Simulation summary

Q: What does HSE06 on r2SCAN geometries give for an O atom (bonded to 2 Ga at 1.80 to 1.81 Å) in amorphous Ga-Zn oxide (Ga:Zn = 1:1) (defect-free, quenched sample 1) (remark: such values missed their lab check; a learned potential made the glass; the sign means little, as η is near 1)?
A: The ¹⁷O C_Q is 4.35 MHz.

Task: estimate the HSE06 on r2SCAN geometries result for an O atom (bonded to 1 In and 3 Zn; 3.83 Å from the defect) at interstitial H (charge +1; as a hydroxyl; nearest metals Zn at 2.4 Å, Zn at 2.5 Å, Zn at 2.5 Å, Zn at 2.6 Å and Zn at 2.7 Å) in amorphous InZnO_x (In/Zn = 1/5) (remark: such values missed their lab check; a learned potential made the glass; includes a lasting rearrangement of the glass).
Answer: ¹⁷O C_Q 1.50 MHz

Task: estimate the LAK on r2SCAN geometries result for an O atom (bonded to 2 In and 1 Ga; 3.37 Å from the defect) at interstitial H (charge +1; as a hydroxyl; nearest metals Ga at 2.3 Å, Ga at 2.3 Å, Ga at 2.5 Å, Ga at 2.9 Å and In at 3.2 Å) in amorphous InGaO_x (In/Ga = 1/1) (remark: such values missed their lab check; a learned potential made the glass; the sign means little, as η is near 1).
Answer: ¹⁷O C_Q 4.53 MHz

Task: estimate the LAK on r2SCAN geometries result for an O atom (bonded to 2 In and 1 Ga at 1.85 to 2.13 Å) in amorphous InGaO_x (In/Ga = 3/1) (defect-free, quenched sample 3) (remark: such values missed their lab check; a learned potential made the glass).
Answer: ¹⁷O C_Q 3.43 MHz

Task: estimate the LAK on r2SCAN geometries result for an O atom (bonded to 1 In, 1 Ga and 1 Zn; 2.95 Å from the defect) at interstitial H (charge -1; as H on metal; nearest metals Ga at 1.5 Å, Zn at 2.7 Å, Ga at 2.8 Å, Ga at 3.0 Å and In at 3.0 Å) in amorphous InGaZnO4 of low density (5.24 g/cm³) (remark: such values missed their lab check; a learned potential made the glass; usually not the lowest form at this charge).
Answer: ¹⁷O C_Q 4.19 MHz

Q: What does LAK on r2SCAN geometries give for an O atom (bonded to 1 Ga and 2 Zn; 3.90 Å from the defect) at an O vacancy holding one H (charge -1; as H on metal; the missing O was bonded to 1 In and 3 Ga; nearest metals Ga at 1.8 Å, Ga at 2.2 Å, In at 2.2 Å, Ga at 2.4 Å and Ga at 3.0 Å) in amorphous In-Ga-Zn oxide (In:Ga:Zn = 1:3:2) (remark: such values missed their lab check; a learned potential made the glass; metals trap two of the electrons, and in HSE06 such forms are almost never as stable as charge +1; includes a lasting rearrangement of the glass)?
A: The ¹⁷O C_Q is 5.26 MHz.

Q: What does LAK on r2SCAN geometries give for an O atom (bonded to 2 In, 1 Ga and 1 Zn; 3.37 Å from the defect) at interstitial H (charge -1; as a hydroxyl; nearest metals In at 2.4 Å, Zn at 2.6 Å, In at 2.8 Å, In at 2.8 Å and In at 3.1 Å) in a-InGaZnO (In:Ga:Zn = 4:1:1) (remark: such values missed their lab check; a learned potential made the glass; metals trap two of the electrons, and in HSE06 such forms are almost never as stable as charge +1; includes a lasting rearrangement of the glass)?
A: The ¹⁷O C_Q is 2.61 MHz.

Task: estimate the LAK on r2SCAN geometries result for an O atom (bonded to 1 In and 3 Zn; 3.17 Å from the defect) at an O vacancy holding one H (charge -1; as H on metal; the missing O was bonded to 2 In and 2 Zn; nearest metals Zn at 2.0 Å, In at 2.1 Å, In at 2.3 Å, Zn at 2.4 Å and Ga at 2.7 Å) in amorphous In-Ga-Zn oxide (In:Ga:Zn = 2:1:2) (remark: such values missed their lab check; a learned potential made the glass; it may ionize in a larger cell; metals trap two of the electrons, and in HSE06 such forms are almost never as stable as charge +1).
Answer: ¹⁷O C_Q 1.42 MHz

Q: What does r2SCAN with semicore states give for an O atom (bonded to 1 In and 3 Zn at 1.94 to 2.23 Å) in amorphous InZnO_x (In/Zn = 1/1) (defect-free, quenched sample 4) (remark: such values missed their lab check; a learned potential made the glass; the sign means little, as η is near 1)?
A: The ¹⁷O C_Q is 1.98 MHz.

Q: What does r²SCAN give for an O atom (bonded to 2 In and 3 Zn; to 2 In and 2 Zn without the defect; 2.66 Å from the defect) at interstitial H (charge -1; as H on metal; nearest metals In at 1.8 Å, Zn at 1.9 Å, Ga at 2.7 Å, In at 2.9 Å and In at 3.3 Å) in a-InGaZnO (In:Ga:Zn = 3:1:1) (remark: such values missed their lab check; a learned potential made the glass; usually not the lowest form at this charge)?
A: The ¹⁷O C_Q is 2.51 MHz and the asymmetry parameter of the nuclear quadrupole interaction is 0.82.

Task: estimate the HSE06 on r2SCAN geometries result for an O atom (bonded to 2 In and 1 Ga at 1.81 to 2.13 Å) in amorphous In-Ga-Zn oxide (In:Ga:Zn = 2:2:1) (defect-free, quenched sample 4) (remark: such values missed their lab check; a learned potential made the glass).
Answer: ¹⁷O C_Q 5.25 MHz

Task: estimate the HSE06 on r2SCAN geometries result for an O atom (bonded to 1 In, 2 Ga and 1 Zn at 1.95 to 2.31 Å) in amorphous In-Ga-Zn oxide (In:Ga:Zn = 3:2:1) (defect-free, quenched sample 2) (remark: such values missed their lab check; a learned potential made the glass).
Answer: ¹⁷O C_Q 3.24 MHz